First-principles data

magnesium indium tin antimonide MgInSnSb (P4mm) / WC (remark: doubtful) / electronic DOS in a window of about ±0.2 eV centered on the Fermi energy: 0.410 states/eV per atom / mean carrier speed at the Fermi energy: 9.323 10⁵ m/s
rhenium cobalt germanide ReCo₂Ge (Fm3̄m), at the lattice parameters of MnCo₂Ge / SCAN / calculated band-gap energy: 0.00 eV
Cr-Rh compound CrRh₂ (I4/mmm) / AM05 / cell volume per atom: 12.7 A^3/atom
As₂Ba₂Mg₂O (I4/mmm) / PBEsol (remark: doubtful: the gap is so narrow that the bands may be inverted) / electron band mass: 0.13 m₀
Ag₂Cl₆NaP (R3) / r2SCAN+D3(BJ) (remark: doubtful) / electron band mass: 1.61 m₀
S2I (C2/m) / GW (G0W0@r2SCAN) / calculated band-gap energy: 1.55 eV
VNi2Si (P21/m), at 5 GPa / WC / electronic DOS in a window of about ±0.2 eV centered on the Fermi energy: 0.688 states/eV per atom
Sc2S (P63mc), at 2 GPa / r2SCAN / calculated band-gap energy: 0.00 eV